Mn-doped Si (Fd-3m, 7.7×10²⁰ cm⁻³, 1.56 at.% substitutional Mn) (neutral impurities periodically arranged on sites of -43m symmetry, undoped crystal's r2SCAN cell dimensions, no spin-orbit interaction) was studied in HSE06 on r2SCAN geometries (remark: not checked against measurements; the valence band edge is ill-defined), where its average energy of the next-to-lowest minority-spin Mn d band within the conduction band, from the valence band edge equals 2.42 eV, its E_bottom of the second-lowest minority-spin Mn d level in the CB measured from the VBM equals 2.36 eV, its highest energy of the second-lowest minority-spin manganese d level in the conduction band above the valence-band top equals 2.47 eV, its filling fraction of the second-lowest Mn d level in the conduction band for the minority spin equals 0.0 % and its percentage of the second-lowest minority-spin Mn d level in the conduction band localized on Mn equals 41 %.